Computed values

According to r2SCAN, SrTi4(PO4)6 in R-3 has a root-mean-square displacement of Sr along one axis at 298 K of 0.168 angstrom, a root-mean-square displacement of Ti along one axis at 298 K of 0.068 angstrom, a root-mean-square displacement of P along one axis at 298 K of 0.069 angstrom and a root-mean-square displacement of O along one axis at 298 K of 0.103 angstrom.
At the r2SCAN+rVV10 level, Ba5SrS6 in C2/m (at 300 K) shows a lattice thermal conductivity κ_L of 4.8 W/mK, an isotopically pure κ_ph of 4.8 W/mK, a lattice thermal conductivity including grain-boundary scattering (100 nm grains) of 2.5 W/mK, a thermal diffusivity α (lattice only) of 3.9 mm²/s, a volumetric heat capacity at constant volume of 1.25 MJ/(m³ K) and a heat-capacity-weighted mean anharmonic linewidth relative to frequency (%) of 2.2.
According to r2SCAN+U and HSE06, high-pressure (VO)₂P₂O₇ has an optical dielectric constant of 3.38, a lattice contribution to the permittivity ε_latt of 4.26, an optical refractive index of 1.84, an optical anisotropy Δn of 0.128, a sub-bandgap reflectance of 0.087 and an electronic part of the polarisability (α_el) of 15.7 Å³ per formula unit.
At the r2SCAN level, Ba2WN3 in P-1 shows a specific isochoric heat capacity c_v at T = 298 K of 0.246 J/(g K).
According to HSE06, MnZrTe₃ in P2₁/m has an optical dielectric constant of 15.4, an optical refractive index of 3.92, an optical anisotropy Δn of 0.450, a sub-bandgap reflectance of 0.353 and an electronic part of the polarisability (α_el) of 26.4 Å³ per formula unit.
At the r2SCAN+rVV10 level, PbSnTe2 in R3m shows a root-mean-square displacement of Pb along one axis at 0 K of 0.041 angstrom, a root-mean-square displacement of Sn along one axis at 0 K of 0.046 angstrom and a root-mean-square displacement of Te along one axis at 0 K of 0.043 angstrom.
At the r2SCAN+U level, CoVO₄ in Cmcm (evaluated at temperature T = 600 K) shows a frequency at 50% cumulative lattice thermal conductivity for 100 nm grains of 126 cm⁻¹ and a frequency at 90% cumulative lattice thermal conductivity for 100 nm grains of 314 cm⁻¹.
At the r2SCAN level, Cu₂InAlSeS₃ in P1 (remark: signs depend on the cell's orientation) shows a frequency-doubling coefficient d11 of -2.72 pm/V, a frequency-doubling coefficient d14 of 1.44 pm/V, a frequency-doubling coefficient d13 of -1.37 pm/V and a frequency-doubling coefficient d12 of -0.28 pm/V.